First-principles data

According to TASK on r2SCAN geometries, cubic BN (F-43m) doped with Si on 3.12% of the N sites (2.7×10²¹ cm⁻³) (periodic dopant array, charge state q = 0, cell fixed to the undoped r2SCAN lattice, local symmetry 3m, no SOC) (remark: not checked against measurements; another form is close in energy, and other methods may prefer it) has a computed mean energy of the majority-spin Si p level in the gap (above the valence band edge) of 1.81 eV, a computed bottom of the majority-spin Si p level in the gap (above the valence band edge) of 1.31 eV, a computed top of the majority-spin Si p level in the gap (above the valence band edge) of 2.12 eV, a filling of the majority-spin Si p level in the gap of 100 % and a share on Si of the majority-spin Si p level in the gap of 26 %.